{"formula": "tetragonal germanium dioxide", "case": "substitutional Ag impurity at the Ge site (AgGe), spin-polarized, total moment 2 μB at charge state -1 and 1 μB at charge state -2", "xc": "HISS + one-dimensional multiphonon theory with HSE06 coupling", "remark": "the carrier changes its orbital on the way; from an extrapolated curve; such values missed their lab check badly, and real capture can be far faster", "electron capture cross section by direct multiphonon emission at 300 K for the defect in charge state -1 [cm²]": 7.1e-17}
{"formula": "beta-gallium oxide", "case": "substitutional Sr impurity at the Ga site (SrGa), charge +1, spin 1, on the Ga site with 6 O at a mean 2.00 Å, about Cs symmetry, nucleus: O with 2 Ga at 1.89 to 2.07 Å and 1 Sr at 2.39 Å, with the most spin, mean of 2 alike", "xc": "HSE06 hybrid DFT", "remark": "a lower, rearranged state exists", "isotropic hyperfine parameter a for ¹⁷O [MHz]": -44.6, "anisotropic part b of the ¹⁷O hyperfine interaction (A∥ = a_iso + 2b) [MHz]": -48.1, "oxygen-17 quadrupole coupling constant (QCC) [MHz]": -9.84, "EFG asymmetry parameter η": 0.81, "local spin population from Voronoi analysis [electrons]": 0.626, "s-orbital spin population in the atom's PAW sphere [electrons]": 0.015}